First-principles data

Within r²SCAN+rVV10, NiAl (110) on top of YF3 (111) (β-YF3 type) is found to have a spacing of 1.87 Å. Within r²SCAN+rVV10, Na (110) on top of ZrO2 (111) (baddeleyite structure) is found to have a spacing of 1.90 Å. Cr (110) on top of YF3 (010) (β-YF3 type) was studied in r²SCAN+rVV10, where its spacing equals 1.84 Å. Within r²SCAN+rVV10, TiN (001) on top of MgO (110) (rock salt type) is found to have a spacing of 2.20 Å. Within r²SCAN+rVV10, Pt3Sn(111) on AlF3(01−12) (rhombohedral trifluoride structure) is found to have a spacing of 2.41 Å. Within r²SCAN+rVV10, Hf(0001) on ZrO2(210) (polar orthorhombic hafnia structure) is found to have a spacing of 0.82 Å. Within r²SCAN+rVV10, Cr (110) on top of SnO (001) (litharge type) is found to have a spacing of 2.43 Å. W (110) on top of Ga2O3 (010) (β-gallia structure) was studied in r²SCAN+rVV10 (remark: the interface didn't stay intact), where its spacing equals 1.15 Å. Within r²SCAN+rVV10, Pt (111) on top of TiO2 (101) (anatase structure) is found to have a spacing of 2.07 Å. Within r²SCAN+rVV10, Pd (111) on top of CaF2 (110) (fluorite type) is found to have a spacing of 2.58 Å. Within r²SCAN+rVV10, Zn(0001) on Sc2O3(110) (bixbyite structure) is found to have a spacing of 2.28 Å. Within r²SCAN+rVV10, TiN (001) on top of SnO2 (110) (rutile type) is found to have a spacing of 2.03 Å. Within r²SCAN+rVV10, Sc (0001) on top of YF3 (001) (β-YF3 type) is found to have a spacing of 1.67 Å. Within r²SCAN+rVV10, Mo (110) on top of MgSiN2 (100) (β-NaFeO2 type) is found to have a spacing of 1.90 Å. Within r²SCAN+rVV10, TiN (001) on top of La-terminated La2SiO5 (010) (X1 oxyorthosilicate type) is found to have a spacing of 2.05 Å. Cu(001) on Al2SiO5(101) (andalusite structure) was studied in r²SCAN+rVV10, where its spacing equals 1.58 Å. Pb (001) on top of LaGaO3 (120) (orthorhombic perovskite type) was studied in r²SCAN+rVV10, where its spacing equals 2.25 Å. Within r²SCAN+rVV10, Al(111) on Mg-ended KMgF3(001) (cubic perovskite structure) is found to have a spacing of 2.45 Å. AgMg (110) on top of TiC (110) (rock salt type) was studied in r²SCAN+rVV10, where its spacing equals 1.94 Å. Sr (111) on top of Ga2O3 (100) (β-gallia structure) was studied in r²SCAN+rVV10, where its spacing equals 1.23 Å. Within r²SCAN+rVV10, Au(111) on AlN(11−20) (wurtzite structure) is found to have a spacing of 2.17 Å. Cu (111) on top of ZrC (110) (rock salt type) was studied in r²SCAN+rVV10, where its spacing equals 1.72 Å. Pt (001) on top of ZrO2-terminated BaZrO3 (001) (cubic perovskite type) was studied in r²SCAN+rVV10, where its spacing equals 2.24 Å. Zn (0001) on top of SiC (11−20) (4H structure) was studied in r²SCAN+rVV10, where its spacing equals 2.20 Å.